* LaMoO4 (C2/c), (010) surface, 5.7 Å film: hybrid DFT (HSE06) largest spin moment on one atom 0.507 μB
* PbMnBr4 (P2/m), sheet, 1 layer: rVV10 largest spin moment on one atom 4.527 μB
* sodium manganese trichloride (NaMnCl3) (R-3): hybrid DFT (HSE06) largest spin moment on one atom 4.629 μB
* CrCuSrS3 (P21/m): TM largest spin moment on one atom 2.897 μB
* Al3Fe4Ge (P4/mmm): hybrid DFT (HSE06) largest spin moment on one atom 1.175 μB
* GaCoCr4S8 (F-43m): hybrid DFT (HSE06) largest spin moment on one atom 2.940 μB
* CuFeCo4Se8 (I-4m2): DFT (r2SCAN) (remark: not the ground state) largest spin moment on one atom 3.282 μB
* M'-yttrium tantalate (P2/c), Mo substituting for Ta, 1 in 4: DD-RSH-CAM (remark: doubtful: differences from other cells or methods may come from unequal k-meshes, smearings or other settings) largest spin moment on one atom 0.592 μB
* CrInO3(10-11) surface (R-3), 8.6 Å film: HISS largest spin moment on one atom 2.553 μB
* Cr2YO6(10-11) surface (P-31m), 12.7 Å film: DFT (r2SCAN) largest spin moment on one atom 1.778 μB
* BiMnS2Br (C2/m): r2SCAN+rVV10 (remark: not the ground state) largest spin moment on one atom 4.521 μB
* TiK2RbCl6 (R-3): DFT (r2SCAN) largest spin moment on one atom 0.876 μB, energy of mixing from K3TiCl6 and Rb3TiCl6 in the R-3 structure 9.680 meV/atom
* Ir2Ru2SrBaO12 (C2): DFT (r2SCAN) (remark: doubtful) largest spin moment on one atom 1.599 μB, energy of mixing from SrRuIrO6 and BaRuIrO6 in the P312 structure -7.894 meV/atom
* ferrous sulfate (FeSO4) (Pmn21), (100) facet, 5.9 Å film: DFT (r2SCAN) (remark: not the ground state; doubtful: the result may have an error that comes from the set-up or the analysis) largest spin moment on one atom 3.476 μB
* TiHf2NbO8 (Cmmm): DFT (r2SCAN) largest spin moment on one atom 0.696 μB
* RuMnSe2 (P-4m2), nanosheet, 2 layers: HSE06+D3(BJ) (remark: doubtful) largest spin moment on one atom 3.836 μB